First-principles data

compound, method, remark, result
"a single Cu adatom at a close-packed step, with Ge in every second site of its edge, of Cu(100)", transition-state theory on RPBE with r2SCAN+rVV10's prefactor, "the same calculation in r2SCAN+rVV10 missed its lab check on barriers; the added element's arrangement is assumed; the prefactor is assumed, and may be tenfold off", single-path rate of adatom descent at the step via atomic exchange at 25 °C 5.2e+07 s⁻¹; single-path rate of adatom descent at the step via atomic exchange at 100 °C 4.9e+08 s⁻¹; single-path rate of adatom descent at the step via atomic exchange at 250 °C 6.3e+09 s⁻¹; single-path rate of adatom descent at the step via atomic exchange at 400 °C 2.6e+10 s⁻¹
adsorbed W monomer at a type-B step (triangular microfacet) on Rh(111), transition-state theory on RPBE with PBEsol's prefactor, "the same calculation in r2SCAN+rVV10 missed its lab check on barriers; the adatom is metastable, as it's lower once it enters or rearranges the surface; the prefactor is assumed, and may be tenfold off", single-path rate of adatom descent at the step via atomic exchange at 25 °C 1.2e+11 s⁻¹
lone molybdenum adatom at a close-packed step on Mo(110) whose edge has tungsten in every second site, transition-state theory on PBEsol with r2SCAN+rVV10's prefactor, "the same calculation in r2SCAN+rVV10 missed its lab check on barriers; the added element's arrangement is assumed; the prefactor is assumed, and may be tenfold off", single-path rate of adatom descent at the step via atomic exchange at 25 °C 1.0 s⁻¹; single-path rate of adatom descent at the step via atomic exchange at 100 °C 300 s⁻¹; single-path rate of adatom descent at the step via atomic exchange at 250 °C 200000 s⁻¹; single-path rate of adatom descent at the step via atomic exchange at 400 °C 7.2e+06 s⁻¹